Simulation summary

compound & case & functional & remark & overall reaction energy per atom removed [eV] \\
\hline
chlorinated m-HfO2(-111) with 9.2 Cl/nm² & reaction Hf* + 4 Cl* + HBr(g) → Hf vacancy + HfCl3Br(g) + HCl(g) at a top Hf atom (originally bonded to 4 O and 3 Cl), 1.31 nm² cell & RPBE//r2SCAN+rVV10 & r2SCAN+rVV10 missed its lab check on which materials etch; includes the strain of a crowded layer; may include a rearrangement of the surface & -2.43 \\
HfF4(100) surface & reaction Hf* + 4 F* + 2 HCOOH(g) → Hf vacancy + HfF2(HCOO)2(g) + 2 HF(g) at a top Hf atom (originally bonded to 6 F), 1.52 nm² cell & r2SCAN+rVV10 & this method missed its lab check on which materials etch & 3.94 \\